Computed values

Compound  Space group  Case  Functional  Remark  Result
ZrTaRu  -  (110) film, about 11 Å thick, with Co for the outermost Ru  HSE12s  -  DOS within ~0.2 eV of EF 0.389 states/eV per atom; spin polarization near the Fermi level 18.47 %; highest spin moment of any atom 1.889 μ_B
Pt1 Se4 Y5  I4/mmm  -  DFT-PBEsol  doubtful  DOS within ~0.2 eV of EF 0.495 states/eV per atom